crystal & symmetry & functional & ΔHf [eV per atom] \\
\hline
InNbTa & I4mm, tetragonal & rVV10 & 0.11 \\
Hg₅Mg₂Te₇ & R3m, rhombohedral & PET-OMat-S (machine-learned potential) & -0.36 \\
ordered Co₂Ge₀.₅Si₀.₅ & P4/mmm, tetragonal & PBEsol & -0.08 \\
ZnNi₂V & P4/mmm, tetragonal & r2SCAN & -0.22 \\